Q: What does DD-PBE0 on HSE06 geometries give for a pair made of sulfur on the oxygen site and magnesium on the silicon site (SO–MgSi) in α-quartz SiO2 (charge +1, spin 1/2, about C1 symmetry, nucleus: S with 1 O at 1.59 Å and 1 Si at 2.32 Å, part of the defect and with the most spin) (remark: this charge is never the stable one; the isotropic part lacks core polarization)?
A: The ³³S Fermi contact hyperfine coupling is 68.6 MHz and the ³³S axial hyperfine coupling constant b (where A∥ = a + 2b) is 81.2 MHz.

Q: What does HSE06 give for a pair made of sulfur on a lattice site and sulfur on a lattice site (SSi–SSi) in c-Si (charge +1, spin 1/2, about D3d symmetry, nucleus: S with 3 Si at 2.29 to 2.30 Å, part of the defect, 2.29 Å from the atom with the most spin, mean of 2 alike) (remark: probably depends on the cell's size; sensitive to the k-mesh; the isotropic part lacks core polarization)?
A: The ³³S Fermi contact hyperfine coupling is 105 MHz and the ³³S axial hyperfine coupling constant b (where A∥ = a + 2b) is 0.93 MHz.